According to r2SCAN+SOC, Ti$_2$Mo$_2$SeTe$_7$ [No. 156] has a density of states within about 0.4 eV of the Fermi level of 0.320 states/eV per atom.
According to LDA, strontium copper silver arsenide (Sr$_2$Cu$_7$AgAs$_4$) [No. 6] (pair in the middle configuration) has a density of states within about 0.4 eV of the Fermi level of 0.246 states/eV per atom.